{"formula": "Sc2Al5Rh", "sg": "I4/mmm, No. 139", "xc": "GGA-PBEsol", "DOS near E_F (about ±0.4 eV) [states/eV per atom]": 0.436, "VRH shear modulus G [GPa]": 73.56, "VRH-averaged elastic modulus E [GPa]": 180.4, "maximum phonon frequency at Γ (simulation cell) [cm⁻¹]": 378.3, "ΔH_mix relative to ScRh3 (Pm-3m) and ScAl3 (Pm-3m) [meV atom⁻¹]": -81.57, "VRH Poisson's ratio": 0.226}
{"formula": "cubic BaCl2", "xc": "GGA-PBEsol", "crystal density [g cm⁻³]": 3.637, "average distance from each atom to its closest neighbor [Å]": 3.137, "lattice parameter a [Å]": 7.245, "average nearest-neighbor distance at the 8-coordinate Ba site [Å]": 3.137, "expt.": "a = 7.34 Å (fluorite); BaCl2 (Pnma): density = 3.9 g/cm³ (298 K)"}
{"formula": "Al2AsP", "sg": "P-4m2, No. 115", "xc": "PET-OMAD-S (machine-learned potential)", "speed of sound (shear waves, polycrystal) [km s⁻¹]": 3.546, "elastic-constant Debye temperature T_D [K]": 422.3}
{"formula": "Sn7Si", "sg": "P-43m, No. 215", "xc": "GGA-PBE", "DOS near E_F (about ±0.4 eV) [states/eV per atom]": 0.095, "ΔH_mix from the Fd-3m end members Sn and Si [meV atom⁻¹]": 59.58}